the gas-phase dissociation Ir(hfac)(C2H4)⁻ → Ir(C2H4) + hfac⁻ (hfac: hexafluoroacetylacetonato) was studied in ωB97M-V//ωB97X-D3(BJ) (remark: not checked against measurements), where its reaction energy for dissociation at 0 K equals 1.84 eV.
Within transition-state theory on HSE06-D3(BJ)//r2SCAN+rVV10, the reaction [C4H10O3P]H* + Hf(OtBu)4 → [C4H10O3P]Hf(OtBu)3* + tBuOH (Hf(OtBu)4 = tetrakis(tert-butoxo)hafnium) at a full inhibitor layer of butylphosphonic acid (bound by BuPO3H2 + OH* → PC4H10O3* + H2O; 3.3 per nm²) on amorphous HfO2 film surface with an areal OH density of 6.7/nm² (1.19 nm² surface unit cell, gas-phase pressure of 10 Pa) (remark: not checked against measurements; crowded by its periodic images; one patch of a glass that a learned potential made; with estimated vibrations) is found to have an Arrhenius activation energy of the surface reaction starting from the adsorbed state at 250 °C of 1.43 eV and a log10 of the rate constant from the adsorbed state in s⁻¹ at 250 °C of -3.4.
One triplet O2 molecule in hydrogenated amorphous silicon, with 10% H (modelled as H12Si108) (at one cell's lowest site, centred 2.67 Å from the nearest atom of the undisturbed glass, closest contact O to H 2.56 Å) was studied in PBE0-D3(BJ) on r2SCAN+rVV10 geometries (remark: not checked against measurements; a learned potential made the glass; the search can miss sites where the gas takes an electron or reacts; for the intact gas, which may also react with the glass), where its insertion energy (from the gas phase, negative when bound) equals -0.20 eV.
a 4-layer MoSe2 slab with stacking order AbA-BcB-AbA-BaB (site letters run upward through the stack, cations lowercase and anions uppercase) was studied in r2SCAN+rVV10, where its lattice constant (fixed at the monolayer value) equals 3.302 Å.
Within r2SCAN+rVV10, a slab of hexagonal wurtzite Al0.75Sc0.25N(0001) in contact on both sides with the (0001) surface of short-circuited zirconium electrodes (8 cation planes thick, ordered alloy with zigzag chains of the rarer cation, hcp Zr strained to fit the film, single domain, planes counted from the interface that the polarization points away from) (remark: not checked against measurements; an interface reacted) is found to have a PDOS of cation plane 1 at the Fermi level of 0.082 per eV per cation, a PDOS of cation plane 2 at the Fermi level of 0.0056 per eV per cation, a PDOS of cation plane 3 at the Fermi level of 0.00080 per eV per cation, a PDOS of cation plane 4 at the Fermi level of 0.00011 per eV per cation, a PDOS of cation plane 5 at the Fermi level of 0.00024 per eV per cation and a PDOS of cation plane 6 at the Fermi level of 0.0012 per eV per cation.
Within PBE0-D3(BJ), the gas-phase reaction Al(NEtMe)3 + H2O → Al(NEtMe)2(OH) + HNEtMe (remark: not checked against measurements) is found to have a ΔH_rxn at 298 K of -50.9 kJ mol⁻¹ and an entropy of reaction at 298 K and 1 bar of 39 J/(mol K).
self-trapped holes (a peroxide at charge +2) in amorphous In-Ga-Zn oxide (In:Ga:Zn = 2:1:2) (on atoms within a few Å of an O site at the top of the valence band, originally bonded to In at 2.06 Å, In at 2.08 Å, Zn at 2.09 Å, Zn at 2.20 Å, Fermi level at the conduction band minimum, against the perfect film) was studied in DD-PBE0 (remark: a learned potential made the glass; not checked against measurements, and a related check on crystals missed; one site in one model), where its formation energy at charge +2 equals 4.01 eV.
Within HSE06 on r2SCAN geometries, an O atom (bonded to 1 In and 2 Ga; 2.46 Å from the defect) at interstitial H (charge -1; as H on metal; nearest metals Ga at 1.7 Å, In at 2.3 Å, Ga at 2.5 Å, Ga at 2.6 Å and Zn at 3.1 Å) in amorphous InGaZnO4 quenched at 270 K/ps (remark: such values missed their lab check; a learned potential made the glass; usually not the lowest form at this charge) is found to have a ¹⁷O QCC (C_Q) of 6.34 MHz.
Within RPBE-D3//r2SCAN+rVV10, HF adsorbed on bare bixbyite In2O3(111) (coverage 0.56 per nm², reacted: split into F (on In) and H (on O), 1 F-H bond opened) (remark: not checked against measurements; other products may be lower) is found to have a reaction energy for chemisorption from the gas, with reaction at the surface (negative = exothermic) of -1.70 eV.
Within HSE06, an Os atom occupying an Al lattice site in wurtzite AlN (lowest-energy structure taken separately for each charge) (remark: not checked against measurements) is found to have a relaxation volume (charge state +1, electron reservoir at the VBM) of 3.5 Å³, a relaxation volume in charge state +1 with the Fermi level at the conduction band minimum of 10.5 Å³, a ∂E^f/∂ε_biax, (001) plane, tensile ε > 0, q = +1, EF = VBM of -50 meV/% and a formation energy strain slope, uniaxial tension ∥ [100], q = +1, EF − E_VBM = 0 of -18 meV/%.
Within CCSD(T)//ωB97X-D3(BJ), the gas-phase dissociation AlMe(OH)2 → AlMe(OH) + OH (remark: not checked against measurements) is found to have an energy required to break the bond at T = 0 K of 5.59 eV.
the reaction CH3CCHC(CH2)O* + O* → CH2CCHC(CH2)O* + OH* on the Mo(110) surface was studied in r2SCAN+rVV10//rev-vdW-DF2 (remark: not checked against measurements), where its surface reaction energy ΔE, each adsorbate in its own cell equals 0.96 eV.
Within r2SCAN with HSE06 band edges + a hydrogenic model with r2SCAN's band mass, a Sb atom occupying a Sn lattice site in SnZn2O4 in P4122 (remark: the host's gap may be too narrow; this method missed its lab check) is found to have a donor level (+1/0) above Ev of 3.24 eV and a donor level (+1/0) below Ec of 0.03 eV.
Within rev-vdW-DF2, the dissociation of MoO2(NH3)Cl2* into MoO2Cl2* and NH3* on Mo/N-terminated β-Mo2N(001) (remark: this method missed its lab check) is found to have an intrinsic activation energy of the surface step, from the adsorbed reactant of 0.90 eV.
an isolated neutral S–Te atom pair (lowest state found, E(AB) − E(A) − E(B)) was studied in scalar-relativistic Hartree-Fock (remark: not checked against measurements), where its interaction energy at a separation of 0.7 Å equals 548.6 eV, its interaction energy at a separation of 0.8 Å equals 338.9 eV, its interaction energy at a separation of 0.9 Å equals 219.1 eV, its interaction energy at a separation of 1 Å equals 147.0 eV, its interaction energy at a separation of 1.1 Å equals 100.4 eV and its interaction energy at a separation of 1.2 Å equals 68.53 eV.
Within ωB97M-V//ωB97X-D3(BJ), the gas-phase insertion TiI4 + SiF2 → Ti(SiF2I)I3 (remark: this method missed its lab check on transition metals' reaction enthalpies; the bond is only partly broken in the product) is found to have a ΔrH(298 K) of -45.2 kJ mol⁻¹, a Gibbs free energy of the products relative to the reactants at 100 °C and 1 bar of 11.6 kJ mol⁻¹, a Gibbs free energy of the products relative to the reactants at 200 °C and 1 bar of 27.2 kJ mol⁻¹, a Gibbs free energy of the products relative to the reactants at 300 °C and 1 bar of 42.7 kJ mol⁻¹ and a Gibbs free energy of the products relative to the reactants at 400 °C and 1 bar of 58.1 kJ mol⁻¹.
gaseous TaO2Br⁻ (doublet, anion of: bromodioxotantalum) was studied in ωB97X-D3(BJ), where its Hirshfeld charge on Ta equals 0.38 e, its Hirshfeld charge q(O) per atom equals -0.53 e, its Hirshfeld charge on Br equals -0.33 e, its Hirshfeld spin density on Ta equals 0.97, its Hirshfeld spin population on each O atom equals 0.00 and its Hirshfeld spin density on Br equals 0.03.
Within PBEsol ΔSCF on r2SCAN+rVV10 geometries, a surface Al atom (bonded to 3 O, and to O of the adsorbate; 0.5 Å above the adsorbate-free surface's top heavy atom) beside reacted acetic acid (split into C2H3O2 (on Al) and H (on O)) on clean α-Al2O3(0001) slab (adsorbed at a surface density of 0.73 × 10¹⁴ per cm²) (remark: other products may be lower) is found to have an Al 2p3/2 core-level shift with respect to the substrate line of 0.20 eV.
Within HSE06 + one-dimensional multiphonon theory, an interstitial Ir atom in β-Si3N4 (total magnetization (μB): 0 for q = +3, 1 for q = +2) (remark: the carrier changes its orbital on the way; the repulsion is overstated; such values missed their lab check badly, and real capture can be far faster) is found to have a direct NMP hole capture cross section, 300 K, charge state +2 of 6.8e-24 cm², a direct NMP hole capture cross section, 450 K, charge state +2 of 9.7e-23 cm², a hole trapping coefficient at room temperature via direct multiphonon emission, trap charge state +2 prior to capture of 7.9e-17 cm³/s and an apparent activation energy Eσ for hole capture at charge +2, from the cross-section near 300 K of 0.18 eV.
Substitutional Ag in diamond-cubic Ge in Fd-3m (total magnetization (μB): 0 for q = +1, 1 for q = 0) was studied in HISS (remark: the spin is unsure), where its ΔQ in the one-dimensional configuration coordinate diagram (+1/0) equals 3.78 amu^½ Å and its maximum atomic displacement between charge states +1 and 0 equals 0.14 Å.
The O self-interstitial next to an As atom occupying a Si lattice site in α-quartz SiO2 (charge -1, C1 symmetry, atom: the defect's O, with 1 Si and 1 As as neighbours) was studied in r2SCAN, where its on-site force constant along the stiffest axis (all other atoms fixed) equals 30.8 eV/Å², its second-largest eigenvalue of the single-atom Hessian (all other atoms frozen) equals 28.7 eV/Å² and its minimum principal value of the onsite force-constant tensor Φii (all other atoms clamped) equals 5.23 eV/Å².
Within ωB97M-V//ωB97X-D3(BJ), gaseous YI2(OH) (name: hydroxodiiodoyttrium) (remark: not checked against measurements) is found to have a vertical ionization energy of 9.45 eV, an adiabatic ionization energy (rearranged cation) of 8.72 eV and an EA_ad of 1.23 eV.
Within scalar-relativistic Hartree-Fock, an isolated neutral Pt–Hg atom pair (lowest state found, E(AB) − E(A) − E(B)) (remark: not checked against measurements; lacks spin-orbit coupling, which matters here) is found to have an interaction energy at a separation of 1.2 Å of 153.8 eV, an interaction energy at a separation of 1.3 Å of 102.2 eV, an interaction energy at a separation of 1.4 Å of 67.63 eV, an interaction energy at a separation of 1.5 Å of 44.85 eV, an interaction energy at a separation of 1.6 Å of 29.67 eV and an interaction energy at a separation of 1.8 Å of 12.64 eV.
Within r2SCAN with half a core hole, an O atom (neighbours Zn at 1.96 Å (which has 4 O), In at 2.08 Å (6 O), In at 2.17 Å (5 O), Zn at 2.31 Å (5 O); 2.68 Å from the defect) at an O vacancy (charge 0; the missing O was bonded to 2 In and 1 Zn; nearest metals In at 1.7 Å, Zn at 1.7 Å, In at 1.8 Å, Zn at 3.4 Å and Zn at 3.5 Å) in amorphous In-Zn oxide (In:Zn = 1:1) (1 eV broadening, energy scale calibrated to ZnO's measured peak) (remark: not checked against measurements; a learned potential made the glass) is found to have an O K-edge absorption cross section at the 1st of 4 peaks of 0.93 Mb, an O K-edge XAS peak cross-section (peak 2 of 4) of 0.81 Mb, a σ_peak (O K-edge XAS, peak 3 of 4) of 0.90 Mb and a photoabsorption cross-section σ at O K-edge peak 4 of 4 of 0.53 Mb.